Calculated properties

LAK on r2SCAN geometries predicts that an O atom (neighbours Zn at 1.87 Å (which has 4 O), Zn at 2.01 Å (4 O), Zn at 2.07 Å (6 O), In at 2.14 Å (6 O); 2.59 Å from the defect) at interstitial H (charge 0; as H on metal; nearest metals Zn at 1.9 Å, In at 2.7 Å, Ga at 2.9 Å, Ga at 3.2 Å and In at 3.2 Å) in InGaZnO4 with an amorphous structure (remark: a learned potential made the glass; the structure isn't a minimum in HSE06; this form is never the stable one in HSE06) has an A_iso(¹⁷O) of -18.0 MHz, an oxygen-17 principal hyperfine parameter A of smallest magnitude of -9.5 MHz, an intermediate-magnitude principal value of the ¹⁷O hyperfine tensor of -9.7 MHz and a largest-magnitude ¹⁷O A-tensor principal component of -34.7 MHz.

HSE06 on r2SCAN geometries gives an O atom (neighbours Ga at 1.94 Å (which has 5 O), In at 2.10 Å (4 O), In at 2.24 Å (6 O), In at 2.27 Å (6 O); 3.38 Å from the defect) at an O vacancy (charge +1; the missing O was bonded to 1 In and 2 Ga; nearest metals Ga at 1.7 Å, In at 1.9 Å, Ga at 2.5 Å, Ga at 3.3 Å and In at 3.4 Å) in amorphous In-Ga oxide (In:Ga = 1:1) (remark: not checked against measurements; a learned potential made the glass; this form is never the stable one in HSE06) an A_iso(¹⁷O) of -22.5 MHz, an oxygen-17 principal hyperfine parameter A of smallest magnitude of -13.3 MHz, an intermediate-magnitude principal value of the ¹⁷O hyperfine tensor of -13.4 MHz and a largest-magnitude ¹⁷O A-tensor principal component of -40.7 MHz.

HSE06 on r2SCAN geometries gives an O atom (neighbours Ga at 1.90 Å (which has 4 O), In at 2.27 Å (6 O), In at 2.37 Å (4 O), In at 2.40 Å (5 O); 3.03 Å from the defect) at an O vacancy (charge +1; the missing O was bonded to 3 In and 1 Ga; nearest metals In at 1.9 Å, Ga at 2.0 Å, In at 2.7 Å, In at 2.7 Å and In at 3.6 Å) in a-In–Ga–Zn–O with cation ratio In:Ga:Zn = 3:1:1 (remark: not checked against measurements; a learned potential made the glass; this form is never the stable one in HSE06) an A_iso(¹⁷O) of -57.1 MHz, an oxygen-17 principal hyperfine parameter A of smallest magnitude of -45.6 MHz, an intermediate-magnitude principal value of the ¹⁷O hyperfine tensor of -45.8 MHz and a largest-magnitude ¹⁷O A-tensor principal component of -79.8 MHz.

r²SCAN gives an O atom (neighbours Ga at 1.85 Å (which has 3 O), Zn at 1.95 Å (4 O), Zn at 1.95 Å (3 O); 2.36 Å from the defect) at an O vacancy holding one H (charge 0; as H on metal; the missing O was bonded to 1 Ga and 3 Zn; nearest metals Ga at 1.7 Å, Zn at 2.0 Å, Zn at 2.0 Å, Zn at 2.2 Å and Zn at 3.1 Å) in amorphous oxide of Ga and Zn in the atomic ratio 1:5 (remark: not checked against measurements; a learned potential made the glass; this form is never the stable one in HSE06) an A_iso(¹⁷O) of -33.6 MHz, an oxygen-17 principal hyperfine parameter A of smallest magnitude of -24.5 MHz, an intermediate-magnitude principal value of the ¹⁷O hyperfine tensor of -24.7 MHz and a largest-magnitude ¹⁷O A-tensor principal component of -51.5 MHz.

LAK on r2SCAN geometries predicts that an O atom (neighbours Zn at 1.94 Å (which has 3 O), Zn at 2.06 Å (4 O), In at 2.11 Å (5 O), In at 2.22 Å (5 O); 2.9 Å from the defect) at an O vacancy (charge +1; the missing O was bonded to 1 In and 3 Zn; nearest metals Zn at 1.9 Å, Zn at 2.0 Å, Zn at 2.4 Å, In at 2.6 Å and Zn at 3.1 Å) in amorphous oxide of In and Zn in the atomic ratio 1:3 (remark: not checked against measurements; a learned potential made the glass; it may ionize in a larger cell; this form is never the stable one in HSE06) has an A_iso(¹⁷O) of -48.8 MHz, an oxygen-17 principal hyperfine parameter A of smallest magnitude of -42.4 MHz, an intermediate-magnitude principal value of the ¹⁷O hyperfine tensor of -42.9 MHz and a largest-magnitude ¹⁷O A-tensor principal component of -61.0 MHz.

LAK on r2SCAN geometries gives an O atom (neighbours Ga at 1.79 Å (which has 3 O), Ga at 1.82 Å (4 O), Zn at 2.08 Å (5 O); 3.11 Å from the defect) at an O vacancy holding one H (charge 0; as H on metal; the missing O was bonded to 2 Ga and 1 Zn; nearest metals Ga at 1.8 Å, Ga at 2.0 Å, Zn at 2.4 Å, Ga at 3.1 Å and Ga at 3.1 Å) in amorphous Ga-Zn oxide (Ga:Zn = 5:1) (remark: not checked against measurements; a learned potential made the glass; this form is never the stable one in HSE06) an A_iso(¹⁷O) of -13.8 MHz, an oxygen-17 principal hyperfine parameter A of smallest magnitude of -1.4 MHz, an intermediate-magnitude principal value of the ¹⁷O hyperfine tensor of -1.9 MHz and a largest-magnitude ¹⁷O A-tensor principal component of -38.1 MHz.

HSE06 on r2SCAN geometries gives an O atom (neighbours Ga at 1.89 Å (which has 3 O), Ga at 1.89 Å (4 O), Ga at 1.89 Å (3 O); 2.65 Å from the defect) at an O vacancy holding one H (charge 0; as H on metal; the missing O was bonded to 2 Ga and 1 Zn; nearest metals Zn at 1.9 Å, Ga at 2.0 Å, Ga at 2.5 Å, Ga at 2.7 Å and Ga at 3.2 Å) in amorphous Ga-Zn oxide (Ga:Zn = 2:1) (remark: not checked against measurements; a learned potential made the glass; this form is never the stable one in HSE06) an A_iso(¹⁷O) of -74.0 MHz, an oxygen-17 principal hyperfine parameter A of smallest magnitude of -57.0 MHz, an intermediate-magnitude principal value of the ¹⁷O hyperfine tensor of -57.0 MHz and a largest-magnitude ¹⁷O A-tensor principal component of -108 MHz.

LAK on r2SCAN geometries predicts that an O atom (neighbours In at 2.12 Å (which has 5 O), In at 2.20 Å (5 O), In at 2.20 Å (6 O), In at 2.22 Å (6 O); 3.11 Å from the defect) at an O vacancy (charge +1; the missing O was bonded to 4 In; nearest metals In at 2.2 Å, In at 2.3 Å, In at 2.5 Å, In at 2.7 Å and Ga at 3.3 Å) in a-In–Ga–Zn–O with cation ratio In:Ga:Zn = 4:1:1 (remark: not checked against measurements; a learned potential made the glass; it may ionize in a larger cell; this form is never the stable one in HSE06) has an A_iso(¹⁷O) of -78.0 MHz, an oxygen-17 principal hyperfine parameter A of smallest magnitude of -68.0 MHz, an intermediate-magnitude principal value of the ¹⁷O hyperfine tensor of -68.0 MHz and a largest-magnitude ¹⁷O A-tensor principal component of -97.0 MHz.

HSE06 on r2SCAN geometries predicts that an O atom (neighbours Zn at 1.95 Å (which has 4 O), Zn at 2.06 Å (4 O), In at 2.19 Å (5 O), In at 2.23 Å (6 O); 2.4 Å from the defect) at interstitial H (charge 0; as H on metal; nearest metals Zn at 1.8 Å, In at 2.3 Å, In at 2.8 Å, Zn at 3.0 Å and Ga at 3.1 Å) in amorphous In-Ga-Zn oxide (In:Ga:Zn = 3:1:2) (remark: a learned potential made the glass; the structure isn't a minimum in HSE06; this form is never the stable one in HSE06) has an A_iso(¹⁷O) of -42.9 MHz, an oxygen-17 principal hyperfine parameter A of smallest magnitude of -29.1 MHz, an intermediate-magnitude principal value of the ¹⁷O hyperfine tensor of -29.7 MHz and a largest-magnitude ¹⁷O A-tensor principal component of -69.9 MHz.

HSE06 on r2SCAN geometries gives an O atom (neighbours Ga at 1.85 Å (which has 3 O), In at 2.09 Å (4 O), In at 2.10 Å (6 O); 2.98 Å from the defect) at an O vacancy (charge +1; the missing O was bonded to 1 In, 1 Ga and 1 Zn; nearest metals Ga at 1.9 Å, Zn at 2.1 Å, Zn at 2.6 Å, In at 3.0 Å and Ga at 3.7 Å) in a-In–Ga–Zn–O with cation ratio In:Ga:Zn = 2:1:2 (remark: not checked against measurements; a learned potential made the glass; this form is never the stable one in HSE06) an A_iso(¹⁷O) of -63.2 MHz, an oxygen-17 principal hyperfine parameter A of smallest magnitude of -51.5 MHz, an intermediate-magnitude principal value of the ¹⁷O hyperfine tensor of -52.5 MHz and a largest-magnitude ¹⁷O A-tensor principal component of -85.6 MHz.

LAK on r2SCAN geometries predicts that an O atom (neighbours Zn at 1.95 Å (which has 4 O), Zn at 1.98 Å (4 O), Zn at 1.98 Å (4 O), In at 2.24 Å (4 O); 3.75 Å from the defect) at an O vacancy (charge +1; the missing O was bonded to 2 In and 1 Ga; nearest metals In at 2.1 Å, Ga at 2.5 Å, In at 2.6 Å, Zn at 3.1 Å and In at 4.0 Å) in a-In–Ga–Zn–O with cation ratio In:Ga:Zn = 1:1:2 (remark: not checked against measurements; a learned potential made the glass; this form is never the stable one in HSE06) has an A_iso(¹⁷O) of -66.6 MHz, an oxygen-17 principal hyperfine parameter A of smallest magnitude of -53.8 MHz, an intermediate-magnitude principal value of the ¹⁷O hyperfine tensor of -53.9 MHz and a largest-magnitude ¹⁷O A-tensor principal component of -92.0 MHz.

HSE06 on r2SCAN geometries gives an O atom (neighbours In at 2.17 Å (which has 5 O), In at 2.21 Å (5 O), In at 2.21 Å (5 O), In at 2.25 Å (6 O); 2.99 Å from the defect) at an O vacancy (charge +1; the missing O was bonded to 1 In, 1 Ga and 1 Zn; nearest metals Zn at 1.7 Å, Ga at 2.0 Å, In at 2.2 Å, Ga at 2.8 Å and Zn at 3.5 Å) in a-In–Ga–Zn–O with cation ratio In:Ga:Zn = 2:1:1 (remark: not checked against measurements; a learned potential made the glass; it may ionize in a larger cell; this form is never the stable one in HSE06) an A_iso(¹⁷O) of -33.3 MHz, an oxygen-17 principal hyperfine parameter A of smallest magnitude of -25.5 MHz, an intermediate-magnitude principal value of the ¹⁷O hyperfine tensor of -25.7 MHz and a largest-magnitude ¹⁷O A-tensor principal component of -48.6 MHz.